Computed values

r²SCAN predicts that an added Zn atom in TaB$_2$ (space group P6/mmm) (having taken the site of one B, which it pushed off) has a μ(Zn) of 0 μ_B, a relaxation volume ΔV$_{rel}$ of 20.8 Å³ and a shortest Zn-B interatomic distance of 1.97 Å.